DFT results

With SevenNet-0 (machine-learned potential), we obtain for Ta6O (space group C2/m, no. 12) (+1.2% biaxial strain in the (001) plane) (remark: without LO-TO splitting) a maximum zone-center phonon frequency (no LO-TO splitting) of 345 cm^-1.